Calculated properties

crystal & system & theory & remark & σ_peak (O K-edge absorption, 1st of 3 peaks) [Mb] & cross section at the 2nd of 3 maxima in the O K-edge NEXAFS [Mb] & maximum cross-section of the 3rd of 3 peaks in the O K-edge absorption spectrum [Mb] \\
\hline
low-density a-InGaZnO4 (ρ = 5.53 g/cm³) & O atom (neighbours In at 2.03 Å (which has 5 O), In at 2.09 Å (6 O), In at 2.16 Å (4 O); 3.35 Å from the defect) at an O vacancy (charge 0; the missing O was bonded to 3 In and 1 Ga; nearest metals In at 1.7 Å, Ga at 1.8 Å, In at 2.4 Å, In at 2.6 Å and Zn at 3.3 Å), spectrum broadened by 1 eV, photon energies calibrated using the experimental ZnO peak & LAK with a full core hole on r2SCAN geometries & not checked against measurements; a learned potential made the glass & 1.17 & 0.63 & 0.54 \\